## LuLaTe6, point defect Se(Te) (next to 1 La and 4 Lu) in a sheet, +2.4% in-plane biaxial strain, 16.7% Se doping
PBEsol+SOC results
remark: doubtful
DOS near EF (about ±0.4 eV): 0.301 states/eV per atom

## NiAs-type CrTe in No. 194
DFT-LDA results
DOS near EF (about ±0.4 eV): 0.794 states/eV per atom
spin polarization P close to the Fermi level: 21.05 %
highest spin magnetic moment among all atomic sites: 3.032 Bohr magnetons
observed: ordered moment 2.45 μB (NiAs type, for Cr)